Computed values

- rhombohedral CoLa2MgO6 [R-3, No. 148], Co-site Rh, sublattice concentration 1/4: PBEsol ΔE_sub 0.75 eV
- trigonal Al2C4Ta3Zr3 [P3m1, No. 156], Al-site Ge (next to 6 Al, 3 Ta and 3 Zr), sublattice concentration 1/6: PBEsol DOS within ~0.4 eV of E_F 0.309 states/eV per atom